[SevenNet-l3i5 (machine-learned potential)] wurtzite CdSe(101̄0), 7.4 Å film: surface energy = 0.24 J/m²
[DFT-PBE] tetragonal HfO₂(100), 7.2 Å film: surface energy = 0.97 J/m²
[DFT-PBEsol] O3-type NaCrS2 (R-3m), (11-20) surface, 7.1 Å film: surface energy = 0.88 J/m²
[DFT (r2SCAN)] zinc-blende GaP(110) (#216), 9.6 Å film (remark: doubtful: it includes the strain energy of another functional's geometry): surface energy = 0.91 J/m² [lab value: surface energy 1.9 J/m² (zinc-blende, (110) face)]
[DFT-PBEsol] CuNb(101̄0) (#194), 6.9 Å film: surface energy = 1.16 J/m²
[DFT-PBE] NiPd (R-3m), (11-20) surface, 6.7 Å film: surface energy = 1.66 J/m²
[PET-OMat-S (machine-learned potential)] ordered Sc₀.₄In₀.₄Al₀.₂N(100) (#12), 9.1 Å film: surface energy = 2.21 J/m²
[PET-OMat-S (machine-learned potential)] Si₂TaTi(100) (#71), 8.9 Å film: surface energy = 1.84 J/m²
[PET-OMat-S+D3(BJ) (machine-learned potential)] thortveitite-type Ge₂In₂O₇(110) (#12), 10.6 Å film: surface energy = 0.99 J/m²
[DFT-PBE] PtPd (I41/amd), (110) surface, 9.8 Å film: surface energy = 1.78 J/m²
[DFT-PBE] Te8Se (C2), (100) surface, 14.8 Å film (remark: doubtful: it includes the strain energy of another functional's geometry): surface energy = 0.07 J/m²
[revPBE] C54 TiGe2 (Fddd), (100) surface, 3.7 Å film (remark: doubtful: it includes the strain energy of another functional's geometry): surface energy = 1.27 J/m²
[DFT (LDA)] ordered Mg₀.₂₅Cd₀.₂₅Zn₀.₅O(010) (#38), 11.8 Å film: surface energy = 2.67 J/m²
[DFT (LDA)] Ca₂N(112̄0) (#166), 5.3 Å film (remark: doubtful: it includes the strain energy of another functional's geometry): surface energy = 1.01 J/m²
[DFT-PBE] CoPd(101̄0) (#166), 4.6 Å film: surface energy = 1.64 J/m²
[DFT (r2SCAN)] layered α-AlLiO₂(112̄0), 11.2 Å film: surface energy = 2.31 J/m²
[EAM (force field)] Al₂Cu(100) (#12), 13.4 Å film: surface energy = 1.27 J/m²
[PET-OMat-S (machine-learned potential)] Ag₂AlCu(010) (#8), 5.9 Å film: surface energy = 1.10 J/m²
[DFT-PBEsol] zinc-blende MgSe(110), 12.6 Å film: surface energy = 0.50 J/m²
[r²SCAN+D3(BJ)-ATM] ordered SrZr₀.₅Ti₀.₅O₃(100) (#87), 5.6 Å film: surface energy = 1.24 J/m²
[DFT-PBE] CuSnZn(110) (#69), 4.5 Å film: surface energy = 0.58 J/m²
[DFT-PBEsol] RhNiAs (P4/nmm), (100) surface, 3.6 Å film: surface energy = 1.64 J/m²
[DFT-PBE] ordered Mg₂Si₀.₅Ge₀.₅(112̄0) (#166), 9.0 Å film: surface energy = 0.76 J/m²
[MACE-MPA-0 (machine-learned potential)] Li2RhGa (F-43m), (110) surface, 8.4 Å film: surface energy = 0.92 J/m²